First-principles data

With r2SCAN-D4//ωB97X-D3(BJ), we obtain for the gas-phase dissociation Rh(NMe2) → Rh + NMe2 (remark: not checked against measurements; a ground state's spin is unsure; an atom's spin-orbit lowering may be too small) a bond dissociation energy at 0 K of 2.25 eV.
Calculations on the gas-phase dissociation Si(NMe2)3(OH) → Si(NMe2)2(OH) + NMe2 with r2SCAN-D4//ωB97X-D3(BJ) (remark: not checked against measurements) yield a bond dissociation energy at 0 K of 3.87 eV.
Calculations on the gas-phase dissociation AlMe2(SiCl3) → AlMe(SiCl3) + CH3 with CCSD(T)//ωB97X-D3(BJ) (remark: not checked against measurements) yield a bond dissociation energy at 0 K of 3.49 eV.
Calculations on the gas-phase dissociation iPr-fmd → (CH3)2CHNCHN + iPr (parent molecule: the neutral radical of the N,N'-diisopropylformamidinato ligand) with B2GP-PLYP-D3(BJ)//ωB97X-D3(BJ) (remark: not checked against measurements) yield a bond dissociation energy at 0 K of 3.20 eV.
With PBE0-D3(BJ)//ωB97X-D3(BJ), we obtain for the gas-phase dissociation HfCp(NMe2)3 → Hf(NMe2)3 + Cp (remark: not checked against measurements) a bond dissociation energy at 0 K of 4.22 eV.
With CCSD(T)//ωB97X-D3(BJ), we obtain for the CO + CH3 dissociation channel of the isolated CH3CO molecule (parent molecule: acetyl radical) (remark: not checked against measurements) a bond dissociation energy at 0 K of 0.36 eV.
With ωB97M-V//ωB97X-D3(BJ), we obtain for Cl atom loss from gaseous SnCl3(OH) to form SnCl2(OH) (remark: not checked against measurements) a bond dissociation energy at 0 K of 3.60 eV.
Calculations on the gas-phase dissociation BCl3(OMe2) → BCl3 + Me2O with PBE0-D3(BJ)//ωB97X-D3(BJ) (remark: not checked against measurements) yield a bond dissociation energy at 0 K of 0.48 eV.